Simulation summary

formula, symmetry, functional, result
LiRb3Cs2I6, C2/m, r²SCAN+rVV10, nearest-neighbour Li–I distance 3.10 Å; nearest-neighbour Rb–I distance 3.55 Å; nearest-neighbour Cs–I distance 3.74 Å
C5H4BrNO3, Pna21, r²SCAN+rVV10, effective electron mass in the c direction 2.3 mₑ; electron mass parallel to the a-axis 11 mₑ